DFT results

interstitial C near the interface of SiO2 on 4H-SiC(1-100), 2.4 Å into the 4H-SiC from interface 1, bonded to 1 C + 2 Si at charge +2, bonded to 1 C + 3 Si at charge -2 by HSE06 (remark: one site in one model; the defect moves or rebonds away from this site; its depth differs with its charge; this method missed its lab check) => (+1/0) charge transition level above the VBM of 4H-SiC 1.38 eV, energy of the 4H-SiC CBM above the +1/0 transition level 1.75 eV, (+1/0) charge transition level above the a-SiO2 VBM 3.54 eV, thermodynamic transition level (+1/0), energy below the conduction band minimum of amorphous SiO2 3.93 eV, (0/-1) charge transition level above the VBM of 4H-SiC 2.50 eV, energy of the 4H-SiC CBM above the 0/-1 transition level 0.63 eV